First-principles data

[rev-vdW-DF2] O adsorbed on the Rh(111) surface with 1.9 preadsorbed EtCp ligands per nm², supercell area of 1.57 nm²: shortest bond from adsorbate O to surface Rh = 2.00 Å
[HSE06] c-indium oxide, nitrogen in an interstitial position (N_{i}), in the lowest-energy configuration along its migration path (remark: a rival form or path lies close; not checked against measurements): relaxation volume (charge +3, Fermi level at the valence band top) = 17.8 Å³, relaxation volume (charge +3, Fermi level at the conduction band bottom) = 35.6 Å³
[r2SCAN+rVV10//rev-vdW-DF2] the reaction Al(CH3)I* → AlI* + CH3* on Mo(111) (remark: the same calculation in rev-vdW-DF2 missed its lab check): activation barrier from the adsorbed reactant = 0.45 eV
[LAK on r2SCAN geometries] In-Ga-O in the amorphous phase (In:Ga at. ratio 2:1), In atom (bonded to 5 O; 3.63 Å from the defect) at an O vacancy holding two H (charge 0; as two H on metals; the missing O was bonded to 3 In and 1 Ga; nearest metals Ga at 1.9 Å, In at 2.2 Å, In at 2.3 Å, In at 2.5 Å and In at 3.4 Å) (remark: such values missed their lab check, which had only other elements; a learned potential made the glass): quadrupole coupling C_Q of ¹¹⁵In = -189 MHz
[PBEsol] indium gallium zinc oxide (#160), magnesium on the indium site (MgIn), ordered host, defect in charge state -1: on-site force constant of Mg (softest direction) = 5.7 eV/Å², on-site force constant of Mg (intermediate direction) = 9.1 eV/Å², on-site force constant of Mg (stiffest direction) = 9.1 eV/Å²
[LDA] anatase TiO2 supercell of 8 formula units with 1 Ti replaced by Y and 1 Li added interstitially, lowest in energy of the arrangements tried, cell shape and volume relaxed (remark: the same calculation in r2SCAN+rVV10 missed its lab check; these methods wrongly put other TiO2 phases below rutile): energy relative to the rutile phase = -60.8 meV per formula unit
[harmonic transition-state theory on optB88-vdW//rev-vdW-DF2] bond scission of adsorbed CH3N(CH2)CH2CH2N(CH3)CH3 that gives CH3N(CH3)CH2CH2NCH3* and CH2* on the Si-terminated (111) surface of CoSi2 (remark: the same calculation in rev-vdW-DF2 missed its lab check on barriers): log10 of the forward rate constant in s⁻¹ (200 °C) = 8.4, log10 of the forward rate constant in s⁻¹ (300 °C) = 9.3, log10 of the forward rate constant in s⁻¹ (400 °C) = 9.9, log10 of the backward rate constant in s⁻¹ (300 °C, per site at unit coverages) = 3.2
[r2SCAN] cubic diamond (carbon), magnesium–arsenic defect pair (MgC–AsC), lowest-energy configuration for each charge state: lowest principal value of the elastic dipole (positive if it expands the crystal) (charge 0) = 24.6 eV, middle principal value of the elastic dipole (positive if it expands the crystal) (charge 0) = 67.8 eV, highest principal value of the elastic dipole (positive if it expands the crystal) (charge 0) = 67.8 eV
[r2SCAN+rVV10] perovskite SrTiO3 with 3 Ba for Sr in 4 formula units, lowest arrangement found, (001) film clamped to the lattice of SrRuO3, space group P4mm (remark: not checked against measurements; for one orientation of the dopants): effective coordination number of Sr = 11.7, largest displacement of Sr from its ideal site = 0.15 Å, mean bond length of Ti = 1.943 Å, shortest bond of Ti = 1.827 Å, effective coordination number of Ti = 5.4, largest displacement of Ti from its ideal site = 0.20 Å
[HSE06 ΔSCF on r2SCAN+rVV10 geometries] dried amorphous SiO2, with strained, exposed Si and 1.4 free OH per nm², N atom (in C2H6N; bonded to 2 C, and to Si of the surface) of reacted SiH(NMe2)3 (split into C4H13N2Si (on O) and C2H6N (on Si)), coverage 0.69 per nm² (remark: its lab check passed, but had no case like this; one small patch, and a learned potential made the glass; the surface is metastable, as it has a lower form; other products may be lower): core-level N 1s binding energy (from the vacuum level of the adsorbate-free surface, calibrated to one measured line) = 404.53 eV
[r2SCAN] PdHf2 (#227), r2SCAN-optimized geometry (remark: it has a gap, or nearly one, in some functional, so may be no metal): product ρλ of resistivity and mean free path (constant mean free path) = 22.9 ×10⁻¹⁶ Ω m²
[r2SCAN] hcp Ru(0001) / hcp Ru(0001) interface with 28.1 O atoms per nm² inserted, layers listed bottom to top, close-packed directions aligned (remark: an idealized interface; a lower structure may exist): mean Bader charge of the interlayer's O atoms = -0.78 e, shortest O-Ru distance = 1.96 Å